Within r²SCAN, Ba₃NiPd₅ (Cm, No. 8) is found to have a net spin moment of 0.00 μB/atom.

LaHfFe2 (Pmm2) was studied in r²SCAN (remark: the magnetic order is undecided), where its net spin moment equals 0.95 μB/atom.

LiV4TlC42S8 (P3) was studied in r²SCAN, where its net spin moment equals 0.00 μB/atom.

Within r2SCAN+rVV10, BiCu₃O₄ (Ibam, No. 72) is found to have a net spin moment of 0.00 μB/atom.

Within r²SCAN, V2NiH6 (C2/m) is found to have a net spin moment of 0.00 μB/atom.

YMgAuO₃ (P2₁/m, No. 11) was studied in r²SCAN, where its net spin moment equals 0.00 μB/atom.

Within r2SCAN+rVV10, SeO2 (Cccm) is found to have a net spin moment of 0.00 μB/atom.

La₆VN (Cmcm, No. 63) was studied in r²SCAN, where its net spin moment equals 0.00 μB/atom.